Al₆CoNiRu₄ [Cmmm, orthorhombic], (010) face, 12.4 Å film by DFT-r2SCAN => average DOS within approximately ±0.2 eV of the Fermi level 0.514 states/eV per atom, spin polarization near EF -14.23 %, maximum spin magnetic moment on a single atom 0.932 μB
NaTl-type LiZn [Fd3̄m, cubic], (111) face, 7.0 Å film by DFT-PBE (remark: doubtful) => average DOS within approximately ±0.2 eV of the Fermi level 0.492 states/eV per atom
MoN₂Ta [P3̄m1, trigonal], (101̄0) face, 9.9 Å film by WC => average DOS within approximately ±0.2 eV of the Fermi level 0.389 states/eV per atom
LaLiSb₂ [P4/nmm, tetragonal], (100) face, 8.7 Å film by DFT-PBEsol (remark: doubtful) => average DOS within approximately ±0.2 eV of the Fermi level 0.387 states/eV per atom